compound & space group & system & method & result \\
\hline
Ga8Te3Se3S2 & P3m1 & - & HSE06@PBE & theoretical VBM–CBM gap 0.82 eV \\
GaSe (gallium selenide) & - & 2D form & PBE0@PBE & theoretical minimum vertical band gap 3.592 eV \\